Simulation summary

We ran GGA-PBEsol on the band of the N-C stretch of CH3 bonded to N (mixed with the C-C stretch of CH3 bonded to C; the lower in wavenumber of 2 such; one mode per cell) at the reacting site before the step (O)2Hf(NEtMe)2* + H2O → (O)2Hf(NEtMe)(OH)* + HNEtMe (earlier: Hf(NEtMe)4 binds at O-H and loses NEtMe as HNEtMe, then the grafted group loses NEtMe as HNEtMe to another O-H) on amorphous SiO2 with 4.1 OH per nm² (1.5 nm² cell) (remark: such values missed their lab check in r2SCAN+rVV10; one small patch, and a learned potential made the glass) and found that its harmonic wavenumber is 992 cm-1.